Simulation summary

We ran r2SCAN+rVV10 on C10H16B2Cl6P2 in Cmc21 and found that its per-atom electron population of the occupied C(2p) states is 3.3, its per-atom electron population of the occupied H(1s) states is 0.6, its mean energy of the filled hydrogen 1s states measured from the valence band edge is -4.49 eV, its per-atom electron population of the occupied B(2p) states is 2.2, its per-atom electron population of the occupied P(3p) states is 2.7 and its per-atom electron population of the occupied Cl(3p) states is 5.3.

When Nb6NiAs2 in P-62m is calculated with r2SCAN, the per-atom electron population of the occupied Nb(4d) states is 4.3, the E<sub>F</sub>-referenced center of mass of the occupied Nb 4d partial DOS is -2.56 eV, the per-atom electron population of the occupied Ni(3d) states is 8.7, the E<sub>F</sub>-referenced center of mass of the occupied Ni 3d partial DOS is -3.10 eV, the per-atom electron population of the occupied As(4s) states is 1.4 and the E<sub>F</sub>-referenced center of mass of the occupied As 4s partial DOS is -12.58 eV.